Calculated properties

With r²SCAN ΔSCF, we obtain for a hydroxyl's O at an O vacancy holding two H (charge +2) in a-InGaZnO4 (remark: a learned potential made the glass; some sites aren't minima in HSE06; some sites include a lasting rearrangement of the glass) an O 1s binding energy shift scatter (1σ, 15 sites) of 0.47 eV.